Computed values

Ag3PdHf2 (P4mm), neutral Ag on the Hf site (Ag_{Hf}) (next to 9 Ag and 1 Pd), 24-atom supercell, referenced to the pure elements | MACE-MPA-0 (machine-learned potential) | E_f 0.64 eV
PdRuZr2 (P4/mmm), neutral Ru on the Zr site (Ru_{Zr}), 32-atom supercell, referenced to the pure elements | GGA-PBEsol | E_f 1.15 eV